DFT results

1. AlIr₂V (space group Fm3̄m), lattice fixed to that of Mn₂VAl: r2SCAN meta-GGA net magnetic moment 0.50 μB/atom
2. TiCuAg3Al (space group Amm2): PBEsol+DMFT largest lasting moment of a d shell in the paramagnet 0.290 μB, largest instantaneous moment of a d shell 1.706 μB, mass enhancement of the quasiparticles 1.254
3. CrRhTe (space group Cmcm), at a pressure of 4 GPa: PBEsol+DMFT computed band gap 0.00 eV
4. CCuN (space group P6mm), lattice fixed to that of AuCN: HSE06+D3 hole mass (harmonic mean over directions) 2.171 m_e, median energy of the optical transitions 8.263 eV